Simulation summary

According to DFT (PBEsol), CdMnSe₂ in Pm ((100)-plane biaxial strain: +2%) has a volume of 26.2 Å³ per atom.

According to DFT (LDA), MgO₂Zn in Cm ((001)-plane biaxial strain: +1.5%) has an E_strain of 2.901 meV per atom and an average in-plane stress (tensile positive) of 2.646 GPa.

At the DFT (PBE) level, AsCdClHg in P3m1 shows a volume of 31.7 Å³ per atom.

According to WC, Au₅Rb in P6/mmm (with the lattice vectors of KAu₅) has a density of states at the Fermi level of 0.231 states/eV per atom.